Computed values

At the r2SCAN level, a neutral Si vacancy (V_Si) in CoSi2Zr6 (P31m, trigonal) (supercell size: 27 atoms, reference: pure elements) shows a formation energy of 3.66 eV. At the PET-OMat-S (machine-learned potential) level, a neutral Ti vacancy (V_Ti) in Al5RhTi (P4/mmm, tetragonal) (supercell size: 28 atoms, reference: pure elements) shows a formation energy of 1.25 eV. At the TPSS level, a neutral O interstitial in Ti4CSb2P (P-3m1) (32-atom cell, from the pure elements) (remark: doubtful: it includes the strain energy of another functional's geometry) shows a formation energy of -1.03 eV. According to r2SCAN, neutral Ru on the Rh site (Ru_Rh) (next to 12 Rh) in Rh7Ru (Fm-3m, cubic) (32-site supercell, μ_Rh at the Rh-rich limit) has a formation energy of -0.16 eV.